Calculated properties

r2SCAN+rVV10 predicts that La6Sb3Te2Se [C2/m] has a formation energy of -1.78 eV per atom. r²SCAN gives NaPbP3O9 [P-1] an electrons per atom (filled shells, Pb 6s) of 1.9, a band centre from the valence band top (filled shells, Pb 6s) of -4.43 eV, an electrons per atom (filled shells, Pb 6p) of 0.8, a band centre from the valence band top (filled shells, Pb 6p) of -3.82 eV, an electrons per atom (filled shells, P 3p) of 1.1 and a band centre from the valence band top (filled shells, P 3p) of -5.86 eV. r²SCAN predicts that SrAu [Pnma] has a mean Bader charge (Sr) of 1.35 e and a mean Bader charge (Au) of -1.35 e. r2SCAN+rVV10 gives MgHgSe2 [C2/m] a hole mass (along b) of 0.33 m_e, a hole mass (at 6° from [101]) of 0.86 m_e and a hole mass (along [10−1]) of 13 m_e.